## thermal ALD of Rh on the Rh(100) surface from alternating pulses of [RhCl(PF3)2]2 and H2O, doses: 10 Pa for 2 s then 100 Pa for 10 s, with 5 s purges
a mean-field microkinetic model on RPBE//rev-vdW-DF2 (worse than guessing on published processes) results
remark: this model missed its lab check; saturation is unsure, as dense layers rebuild the surface; no growth of Rh; that may be false, as this functional puts deposition too far uphill
net Rh growth per cycle (100 °C): 0.00 atoms/nm²
net Rh growth per cycle (200 °C): 0.0052 atoms/nm²

## thermal ALD of RhSi on Si-terminated MnP-type RhSi(011) (axes b < a < c) from Rh(acac)(CO)2, then SiH4, doses: 10 Pa for 2 s then 100 Pa for 10 s, with 5 s purges, acac: acetylacetonate
a mean-field microkinetic model on optB88-vdW//rev-vdW-DF2 (worse than guessing on published processes) results
remark: this model missed its lab check; growth from the precursor alone may be false; the precursor already loosens a ligand as it lands; the model has no sink for the precursor's carbon, so any that stays limits growth; saturation is unsure, as dense layers rebuild the surface; no growth of RhSi, with solid C favoured; that may be false, as this functional puts deposition too far uphill
net Rh growth per cycle (100 °C): 0.012 atoms/nm²
net Si growth per cycle (100 °C): 0.016 atoms/nm²